Computed values

When TaSi (space group P-6m2) is calculated with DFT (LDA), the electronic density of states near the Fermi level (within about 0.2 eV) is 0.390 states/eV per atom and the Fermi-surface average of v$_{F}$ is 6.744 10⁵ m/s.
We ran OFR2 on trigonal Al$_{3}$Cu$_{4}$Ir (space group P3m1, no. 156) and found that its electronic density of states near the Fermi level (within about 0.2 eV) is 0.347 states/eV per atom.